We ran PBE on Ti substituting for Ta in TaNbN2 [Pmc21] (25% Ti) and found that its average DOS within approximately ±0.4 eV of the Fermi level is 0.394 states/eV per atom.
When TiNbCN [I-4m2] is calculated with PBEsol, the average DOS within approximately ±0.4 eV of the Fermi level is 0.346 states/eV per atom and the excess enthalpy over a mechanical mixture of P4/mmm TiNbN2 and P4/mmm TiNbC2 is -30.83 meV/atom.
We ran rSCAN on Al5Ni2 [P63/mmc, #194] and found that its average DOS within approximately ±0.4 eV of the Fermi level is 0.337 states/eV per atom.
We ran revPBE+D3(BJ) on Bi substituting for Si in EuGe2-type CaSi2 [P-3m1] (1 in 18) and found that its average DOS within approximately ±0.4 eV of the Fermi level is 0.217 states/eV per atom.
When Ag on the Cu site (AgCu) in Al2CuNi [P4/mmm, #123] (x_Ag = 25%) is calculated with PBEsol, the average DOS within approximately ±0.4 eV of the Fermi level is 0.245 states/eV per atom.
We ran PBEsol on a neutral Au-on-Cu antisite (next to 12 Cu) in AuCu3 [P-6m2] (36-atom cell) and found that its average DOS within approximately ±0.4 eV of the Fermi level is 0.315 states/eV per atom.
We ran PBE+D3(BJ) on InMg2Sn [Cmmm, #65] (remark: doubtful: the k-mesh, or the interpolation on it, may be too coarse) and found that its average DOS within approximately ±0.4 eV of the Fermi level is 0.378 states/eV per atom.
We ran PBE on Co2P [P-62m, #189] and found that its average DOS within approximately ±0.4 eV of the Fermi level is 0.989 states/eV per atom, its spin polarization ratio near the Fermi energy is -59.12 % and its maximum local spin moment is 0.818 Bohr magnetons.
When a neutral Rb vacancy defect (VRb) in K2PtCl6-type Cl6Rb2W (periodic cell with 36 atoms) is calculated with vdW-DF-cx (remark: doubtful: the average over energy may be far from the value at the Fermi level itself, and can even change the other way), the average DOS within approximately ±0.4 eV of the Fermi level is 0.753 states/eV per atom.
We ran PBE on Zr on the Nb site (ZrNb) in CNNbTa [R3m, #160] (substituted fraction x = 1/7) and found that its average DOS within approximately ±0.4 eV of the Fermi level is 0.307 states/eV per atom.
When a neutral Ge vacancy defect (VGe) in CGeSi2 [P3m1, #156] (periodic cell with 36 atoms) is calculated with PBEsol+D3(BJ), the average DOS within approximately ±0.4 eV of the Fermi level is 0.157 states/eV per atom.
We ran PBE on Ge2MoSi2Ta [Amm2, #38] and found that its average DOS within approximately ±0.4 eV of the Fermi level is 0.305 states/eV per atom.
We ran rev-vdW-DF2 on Nb on the Ta site (NbTa) in S2Se2TaW [P-6m2, #187] (substituted fraction x = 1/4) (remark: doubtful) and found that its average DOS within approximately ±0.4 eV of the Fermi level is 0.389 states/eV per atom.
We ran LDA on Pt2SSe3 [P3m1, #156] and found that its average DOS within approximately ±0.4 eV of the Fermi level is 0.243 states/eV per atom.
When a neutral Ni vacancy defect (VNi) in Ni3Sn-type Ni3Zr (periodic cell with 24 atoms) is calculated with AM05, the average DOS within approximately ±0.4 eV of the Fermi level is 0.405 states/eV per atom.
We ran LDA on Sn substituting for As (next to 6 Sb) in LaSb2As3 [Amm2] (under +1.5% of biaxial strain in the (10-10) plane (on the ordered crystal's own axes), 8.33% Sn) and found that its average DOS within approximately ±0.4 eV of the Fermi level is 0.450 states/eV per atom.
When a neutral S vacancy defect (VS) (site 2 of 5) in a sheet of S5SeTi3 (periodic cell with 27 atoms) is calculated with GFN1-xTB (tight binding), the average DOS within approximately ±0.4 eV of the Fermi level is 0.604 states/eV per atom.
When Al substituting for Sn (next to 3 Ge and 1 Sn) in Sn3Ge2Si [P3m1] (1 in 12) is calculated with PBE, the average DOS within approximately ±0.4 eV of the Fermi level is 0.140 states/eV per atom.
When C2GeRe4SiY2 [Amm2, #38] is calculated with PBEsol, the average DOS within approximately ±0.4 eV of the Fermi level is 0.510 states/eV per atom.
When Bi substituting for Zr in Zn4ZrSb2As2 [P4/mmm] (1 in 4) is calculated with r2SCAN+rVV10, the average DOS within approximately ±0.4 eV of the Fermi level is 0.228 states/eV per atom.
We ran PBEsol on Pb on the Zn site (PbZn) in NaTl-type LiZn (substituted fraction x = 1/16) and found that its average DOS within approximately ±0.4 eV of the Fermi level is 0.301 states/eV per atom.
When Ge substituting for N (site 1 of 3) in In2Al2N3P [Pmm2] (8.33% Ge) is calculated with r²SCAN, the average DOS within approximately ±0.4 eV of the Fermi level is 0.108 states/eV per atom.
We ran PBE on B substituting for Si in TaSiC2 [P63mc] (1 in 8) and found that its average DOS within approximately ±0.4 eV of the Fermi level is 0.330 states/eV per atom.
We ran PBE on PtSi2Ti [Pmn21, #31] and found that its average DOS within approximately ±0.4 eV of the Fermi level is 0.422 states/eV per atom.